tetragonal CaAgBiF6 [No. 102] by DFT (r2SCAN) => bandgap pressure coefficient α_P -69.3 meV/GPa, calculated volume deformation potential of the band gap a_V 4.00 eV, calculated rate of change of the minimum vertical gap with the natural logarithm of volume 4.01 eV, bulk modulus 57.7 GPa
monoclinic LiFeSi2O6 [No. 14] by r2SCAN+U => elastic constant C46 -4.5 GPa
orthorhombic Cd(NO3)(OH)·H2O [No. 61] by r2SCAN+rVV10 => average Bader charge of Cd 1.40 e, average Bader charge of N 0.89 e, average Bader charge of H 0.63 e, average Bader charge of O -0.84 e
HfTa4Nb2 [Ama2] by DFT (r2SCAN) => reflectance at a wavelength of 450 nm 58 %, reflectance at a wavelength of 550 nm 63 %, reflectance at a wavelength of 633 nm 66 %, reflectance at a wavelength of 650 nm 66 %